DFT results

| formula | space group | system | method | remark | result |
|---|---|---|---|---|---|
| cubic IrSi2 | #225 | - | HSE | - | density of states within about 0.2 eV of the Fermi level 0.268 states/eV per atom; mean Fermi velocity 9.998 10⁵ m/s |
| 1T-tantalum ditelluride | #164 | - | vdW-DF-C09 | - | density of states within about 0.2 eV of the Fermi level 0.602 states/eV per atom; mean Fermi velocity 5.180 10⁵ m/s |
| tetragonal MgHfGa2 | #123 | - | MS2 | - | density of states within about 0.2 eV of the Fermi level 0.340 states/eV per atom; mean Fermi velocity 7.262 10⁵ m/s |
| hexagonal Hf4ZnAlC2 | #187 | - | r²SCAN | - | density of states within about 0.2 eV of the Fermi level 0.458 states/eV per atom |
| tetragonal HfTi2Li3 | #123 | - | r2SCAN+SOC | - | density of states within about 0.2 eV of the Fermi level 0.608 states/eV per atom; largest spin moment on one atom 0.950 μB; largest orbital moment on one atom, in size 0.072 μB |
| MgZr2Rh | P4mm | - | optB88-vdW | - | density of states within about 0.2 eV of the Fermi level 0.517 states/eV per atom; mean Fermi velocity 3.943 10⁵ m/s |
| trigonal Pt3CuAl2 | #156 | - | r²SCAN | - | density of states within about 0.2 eV of the Fermi level 0.449 states/eV per atom; shear modulus (Hill average) 51.13 GPa; Young's modulus (Hill average) 139.9 GPa; elastic constant C11 245.8 GPa; elastic constant C12 136.7 GPa; elastic constant C13 128.6 GPa |
| W3Mo | Pm-3n | - | rev-vdW-DF2 | doubtful | density of states within about 0.2 eV of the Fermi level 0.425 states/eV per atom |
| orthorhombic Hf2Nb2N3 | #44 | - | OFR2 | - | density of states within about 0.2 eV of the Fermi level 0.411 states/eV per atom |
| hexagonal Zr4AsN2S | #187 | - | HSEsol | - | density of states within about 0.2 eV of the Fermi level 0.331 states/eV per atom |
| tetragonal ZrAl2Mn3 | #123 | - | LDA (VWN) | - | density of states within about 0.2 eV of the Fermi level 1.196 states/eV per atom; spin polarisation near the Fermi level -36.14 % |
| ZrS | P4/nmm | -1% biaxial strain in the (001) plane | HSE | - | density of states within about 0.2 eV of the Fermi level 0.562 states/eV per atom; mean Fermi velocity 4.811 10⁵ m/s; energy relative to the unstrained cell 3.294 meV/atom; mean in-plane stress, positive in tension -3.071 GPa |
| cubic ScZrRuPt | #216 | - | GGA-PBEsol | - | density of states within about 0.2 eV of the Fermi level 0.738 states/eV per atom; mean Fermi velocity 4.459 10⁵ m/s |
| alpha-Sn | Fd-3m | +1.6% uniaxial strain along [001], other dimensions held | HSE | - | density of states within about 0.2 eV of the Fermi level 0.010 states/eV per atom |
| La2CuZnSi2 | P-6m2 | - | r²SCAN | - | density of states within about 0.2 eV of the Fermi level 0.739 states/eV per atom; Drude plasma energy (mean over directions) 2.665 eV; Drude plasma energy (in the basal plane) 3.207 eV; resistivity times mean free path, ρλ (mean over directions) 20.57 10⁻¹⁶ Ω m²; resistivity times mean free path, ρλ (in the basal plane) 14.54 10⁻¹⁶ Ω m² |
| Mg3Sc4Zr | P4/mmm | - | HSE | - | density of states within about 0.2 eV of the Fermi level 0.641 states/eV per atom |
| tetragonal Rh2Cu3 | #139 | - | optB88-vdW | - | density of states within about 0.2 eV of the Fermi level 1.289 states/eV per atom; spin polarisation near the Fermi level -13.62 %; largest spin moment on one atom 0.310 μB |
| orthorhombic ZrPtPdZn | #44 | - | HSEsol | - | density of states within about 0.2 eV of the Fermi level 0.465 states/eV per atom; mean Fermi velocity 6.207 10⁵ m/s |
| tetragonal Hf5Co3 | #123 | - | r²SCAN | - | density of states within about 0.2 eV of the Fermi level 0.739 states/eV per atom; spin polarisation near the Fermi level -0.37 %; largest spin moment on one atom 1.481 μB |
| tetragonal TaRhCu2 | #119 | - | r²SCAN | - | density of states within about 0.2 eV of the Fermi level 0.564 states/eV per atom; mean Fermi velocity 2.087 10⁵ m/s; Drude plasma energy (mean over directions) 2.554 eV; Drude plasma energy (in the basal plane) 2.926 eV; Drude plasma energy (along c) 1.567 eV; resistivity times mean free path, ρλ (mean over directions) 24.18 10⁻¹⁶ Ω m² |
| tetragonal Zr4CuAg | #123 | constrained to the Zr4AuAg lattice | optB86b-vdW | - | density of states within about 0.2 eV of the Fermi level 0.743 states/eV per atom |
| cubic MnNi3S4 | #215 | biaxially strained by -1.5% in the (110) plane | r²SCAN | - | density of states within about 0.2 eV of the Fermi level 0.530 states/eV per atom; energy relative to the unstrained cell 3.067 meV/atom; mean in-plane stress, positive in tension -1.953 GPa |
| Nb2PtAu | P4/mmm | - | HSE | doubtful | density of states within about 0.2 eV of the Fermi level 0.419 states/eV per atom; mean Fermi velocity 5.351 10⁵ m/s |
| tetragonal MgPt5As | #123 | - | LDA | - | density of states within about 0.2 eV of the Fermi level 0.434 states/eV per atom |